Computed values

- MoS2, sulfur recoil atom, 2H, bonded to 3 Mo, 150-atom periodic cell, 0 K, lattice optimised with r2SCAN+rVV10, PKA direction about 3° off the backward extension of a bond, 98° from the closest bond, 133° off the c axis, path 0.2 Å from the S atom lying 4.8 Å ahead: r2SCAN molecular dynamics (remark: not checked against measurements; from the kinematics of one head-on collision with a free atom) minimum incident Xe ion energy to transfer the threshold displacement energy (any surviving defect) 13.8 eV, threshold electron energy for any lasting knock-on damage 114 keV
- HfO2, recoiling O atom, monoclinic baddeleyite structure, axes a < b < c, β = 99°, bonded to 3 Hf, 192-atom cell at 0 K, kicked along [1 -0.98 0.34], 17° from pointing at a bonded neighbour, on a line that passes 0.6 Å from the Hf atom 2.0 Å ahead: r2SCAN molecular dynamics (remark: this method missed its lab check in oxides; the pseudopotentials are a few % off in the closest collision; from the kinematics of one head-on collision with a free atom) minimum incident Xe ion energy to transfer the threshold displacement energy (any surviving defect) 106 eV, threshold electron energy for any lasting knock-on damage 242 keV